First-principles data

Ga3SbN2As2 [Pm], lattice fixed to that of Ga3AlN2As2; r2SCAN; DOS within ~0.2 eV of EF: 0.226 states/eV per atom
anti-ThCr2Si2-type Gd2BiO2; MVS; DOS within ~0.2 eV of EF: 0.127 states/eV per atom; spin polarization around the Fermi energy: -3.99 %; largest atomic spin magnetic moment: 6.757 μ_B
Ta5Mo [Cmmm]; r²SCAN-L; DOS within ~0.2 eV of EF: 1.132 states/eV per atom
Zr2FeIr2CoAl2 [P-4m2], ε_[001] = +0.5%, uniaxial; HSE06; DOS within ~0.2 eV of EF: 0.109 states/eV per atom; spin polarization around the Fermi energy: 100 %; largest atomic spin magnetic moment: 1.611 μ_B
Co2PtGa3 [P4/mmm]; LDA; DOS within ~0.2 eV of EF: 0.366 states/eV per atom
CaMg2Pt [Cmcm]; HSE06; DOS within ~0.2 eV of EF: 0.415 states/eV per atom
WNi8 [I4/mmm]; r2SCAN; DOS within ~0.2 eV of EF: 1.180 states/eV per atom; Voigt–Reuss–Hill shear modulus: 97.93 GPa; polycrystalline Young's modulus (Hill): 259.2 GPa; elastic modulus C11: 410.0 GPa; elastic modulus C12: 115.0 GPa; elastic modulus C13: 207.8 GPa
LuAgP2 [P4/nmm]; HSE06; DOS within ~0.2 eV of EF: 0.158 states/eV per atom